Co2Mn3SiO10(OH)2 (Pm), (010) surface by r2SCAN+rVV10 -> surface energy 2.40 J/m²
(001) TaOsC surface (P4/nmm, tetragonal) by r2SCAN -> surface energy 1.90 J/m²
(11-1) Tl2Sn2S3 surface (C2/c, monoclinic) by r2SCAN+rVV10 -> surface energy 0.36 J/m²
(001) Cu2ZnCr8TiS16 surface (P-4m2, tetragonal) by r2SCAN -> surface energy 0.64 J/m²
(21-30) HfTi2 surface (P6/mmm, hexagonal) by r2SCAN -> surface energy 2.22 J/m²
(101) Ag4TeO5 surface (I4/m, tetragonal) by r2SCAN -> surface energy 0.67 J/m²
(10-10) HfNbMn3Zn surface (P63mc, hexagonal) by r2SCAN -> surface energy 2.16 J/m²
(010) Rb3AsTeSeS2 surface (Pnma, orthorhombic) by r2SCAN -> surface energy 0.18 J/m²